Simulation summary

When interstitial Rh in monoclinic HfO2 (space group P21/c) (charge +2, spin 1/2, about Ci symmetry) is calculated with HSE06, the net unpaired spin on all hafnium atoms combined is 0.00 electrons, the net unpaired spin on all oxygen atoms combined is 0.18 electrons and the net unpaired spin on all rhodium atoms combined is 0.81 electrons.